DFT results

Li2MnOSe (Pmma) | r2SCAN | maximum on-site magnetic moment: 3.88 Bohr magnetons | magnetisation μ0M: 0.00 T | energy of the lowest non-ferromagnetic order relative to the ferromagnetic state: -136 meV per magnetic atom